First-principles data

vdW-DF-cx gives Ta4WN4Cl4 in P3m1, trigonal (under 4 GPa pressure) a volume per atom of 15.3 Å³ per atom.